{"compound": "CuMoO4", "space_group": "Cmmm, orthorhombic", "method": "LDA", "net magnetic moment μ [μB per atom]": 0.00}
{"compound": "Cd3Mg2S2Te3", "space_group": "R3m, rhombohedral", "system": "lattice parameters set to Mg2Zn3S2Te3 values", "method": "HSE", "calculated E_g^dir [eV]": 1.424}